First-principles data

Q: What does r2SCAN+rVV10 give for monoclinic Br<sub>8</sub>Ti<sub>3</sub> (space group C2, monoclinic)?
A: The magnetic moment is 0.00 μB/atom.

Q: What does the RPA on parting layers (on PBEsol's orbitals, with r2SCAN+rVV10's spacing and relaxation) give for α-NaOH (space group Cmcm)?
A: The exfoliation energy in the random phase approximation is 6.6 meV/Å^2.